Calculated properties

Q: What does the bands' velocities (r²SCAN, with PBEsol's spin-orbit correction) give for RaBa4Nb2O9 [I4mm, #107] (spin-orbit: if heavy)?
A: The plasma frequency (r2SCAN, with any SOC correction) is 2.72 eV.

Task: estimate the the bands' velocities (r²SCAN, with PBEsol's spin-orbit correction) result for CaPt2AuO6 [Cmmm, #65].
Answer: plasma frequency (r2SCAN, with any SOC correction) 2.18 eV

Q: What does the bands' velocities (r²SCAN, with PBEsol's spin-orbit correction) give for Hf3InN [Cmcm, #63] (spin-orbit: if heavy)?
A: The plasma frequency (r2SCAN, with any SOC correction) is 3.68 eV.

Q: What does the bands' velocities (r²SCAN, with PBEsol's spin-orbit correction) give for Sc4Rh3Ir [Im-3m, #229] (spin-orbit: if heavy)?
A: The plasma frequency (r2SCAN, with any SOC correction) is 3.76 eV.

Q: What does the bands' velocities (r²SCAN, with PBEsol's spin-orbit correction) give for Os2O3Br4 [Pmmm, #47] (spin-orbit: if heavy)?
A: The plasma frequency (r2SCAN, with any SOC correction) is 3.65 eV.

Task: estimate the the bands' velocities (r²SCAN, with PBEsol's spin-orbit correction) result for Mg4Ta3Au5 [P4/mmm, #123] (spin-orbit: if heavy).
Answer: plasma frequency (r2SCAN, with any SOC correction) 5.13 eV

Q: What does the bands' velocities (r²SCAN, with PBEsol's spin-orbit correction) give for ordered Hf0.5Zr0.5N [P4/mmm, #123] (spin-orbit: if heavy)?
A: The plasma frequency (r2SCAN, with any SOC correction) is 8.94 eV.

Q: What does the bands' velocities (r²SCAN, with PBEsol's spin-orbit correction) give for NiPd2Sn4 [R-3m, #166]?
A: The plasma frequency (r2SCAN, with any SOC correction) is 6.30 eV.

Q: What does the bands' velocities (r²SCAN, with PBEsol's spin-orbit correction) give for YSnSi [Cmcm] (spin-orbit: if heavy)?
A: The plasma frequency (r2SCAN, with any SOC correction) is 5.15 eV.

Task: estimate the the bands' velocities (r²SCAN, with PBEsol's spin-orbit correction) result for Hf2CN [P4/mmm, #123].
Answer: plasma frequency (r2SCAN, with any SOC correction) 6.57 eV

Task: estimate the the bands' velocities (r²SCAN, with PBEsol's spin-orbit correction) result for ordered Hf0.5Zr0.5Ga3 [I4mm, #107] (spin-orbit: if heavy).
Answer: plasma frequency (r2SCAN, with any SOC correction) 4.98 eV

Q: What does the bands' velocities (r²SCAN, with PBEsol's spin-orbit correction) give for LuMg2N2 [P-3m1] (spin-orbit: if heavy)?
A: The plasma frequency (r2SCAN, with any SOC correction) is 2.91 eV.

Q: What does the bands' velocities (r²SCAN, with PBEsol's spin-orbit correction) give for ordered Ta0.5Nb0.5Mo [Fm-3m, #225] (spin-orbit: if heavy)?
A: The plasma frequency (r2SCAN, with any SOC correction) is 7.93 eV.

Task: estimate the the bands' velocities (r²SCAN, with PBEsol's spin-orbit correction) result for Os2B [P63/mmc, #194] (spin-orbit: if heavy).
Answer: plasma frequency (r2SCAN, with any SOC correction) 5.58 eV

Task: estimate the the bands' velocities (r²SCAN, with PBEsol's spin-orbit correction) result for CsAuZn2 [R3m] (spin-orbit: if heavy).
Answer: plasma frequency (r2SCAN, with any SOC correction) 4.79 eV

Q: What does the bands' velocities (r²SCAN, with PBEsol's spin-orbit correction) give for AcMg2Al2 [I4/mmm, #139] (spin-orbit: if heavy)?
A: The plasma frequency (r2SCAN, with any SOC correction) is 3.88 eV.

Task: estimate the the bands' velocities (r²SCAN, with PBEsol's spin-orbit correction) result for half-Heusler ZrNiBi.
Answer: plasma frequency (r2SCAN, with any SOC correction) 4.09 eV

Task: estimate the the bands' velocities (r²SCAN, with PBEsol's spin-orbit correction) result for Hf5Zr2N2 [C2/m, #12].
Answer: plasma frequency (r2SCAN, with any SOC correction) 2.37 eV

Task: estimate the the bands' velocities (r²SCAN, with PBEsol's spin-orbit correction) result for TaB [Cmcm] (spin-orbit: if heavy).
Answer: plasma frequency (r2SCAN, with any SOC correction) 4.57 eV

Task: estimate the the bands' velocities (r²SCAN, with PBEsol's spin-orbit correction) result for Sc2RhIr [P4/mmm] (spin-orbit: if heavy).
Answer: plasma frequency (r2SCAN, with any SOC correction) 3.67 eV

Task: estimate the the bands' velocities (r²SCAN, with PBEsol's spin-orbit correction) result for lutetium tritelluride [Cmcm, #63] (spin-orbit: if heavy).
Answer: plasma frequency (r2SCAN, with any SOC correction) 5.84 eV

Task: estimate the the bands' velocities (r²SCAN, with PBEsol's spin-orbit correction) result for La2SbTe [R-3m] (spin-orbit: if heavy).
Answer: plasma frequency (r2SCAN, with any SOC correction) 3.93 eV

Task: estimate the the bands' velocities (r²SCAN, with PBEsol's spin-orbit correction) result for In2AsTe [R-3m, #166] (spin-orbit: if heavy).
Answer: plasma frequency (r2SCAN, with any SOC correction) 5.81 eV

Q: What does the bands' velocities (r²SCAN, with PBEsol's spin-orbit correction) give for Na2ScIn3Te6 [P-3m1, #164] (spin-orbit: if heavy)?
A: The plasma frequency (r2SCAN, with any SOC correction) is 2.67 eV.

Q: What does the bands' velocities (r²SCAN, with PBEsol's spin-orbit correction) give for Hf3SnN [Cmcm, #63] (spin-orbit: if heavy)?
A: The plasma frequency (r2SCAN, with any SOC correction) is 3.16 eV.

Q: What does the bands' velocities (r²SCAN, with PBEsol's spin-orbit correction) give for ordered Ta0.5Nb0.5N [P-6m2, #187] (spin-orbit: if heavy)?
A: The plasma frequency (r2SCAN, with any SOC correction) is 1.66 eV.

Q: What does the bands' velocities (r²SCAN, with PBEsol's spin-orbit correction) give for Mg4Ta2WAu5 [P4/mmm, #123] (spin-orbit: if heavy)?
A: The plasma frequency (r2SCAN, with any SOC correction) is 5.21 eV.

Q: What does the bands' velocities (r²SCAN, with PBEsol's spin-orbit correction) give for TaW3 [Immm, #71]?
A: The plasma frequency (r2SCAN, with any SOC correction) is 6.14 eV.

Q: What does the bands' velocities (r²SCAN, with PBEsol's spin-orbit correction) give for Pd2Au3 [Cmcm, #63] (spin-orbit: if heavy)?
A: The plasma frequency (r2SCAN, with any SOC correction) is 5.34 eV.

Task: estimate the the bands' velocities (r²SCAN, with PBEsol's spin-orbit correction) result for Sc2HfB6 [P6/mmm, #191] (spin-orbit: if heavy).
Answer: plasma frequency (r2SCAN, with any SOC correction) 5.01 eV

Task: estimate the the bands' velocities (r²SCAN, with PBEsol's spin-orbit correction) result for Sc3Hf2TaB12 [P6/mmm, #191] (spin-orbit: if heavy).
Answer: plasma frequency (r2SCAN, with any SOC correction) 4.52 eV

Task: estimate the the bands' velocities (r²SCAN, with PBEsol's spin-orbit correction) result for TaMo3 [P4/nmm, #129] (spin-orbit: if heavy).
Answer: plasma frequency (r2SCAN, with any SOC correction) 6.27 eV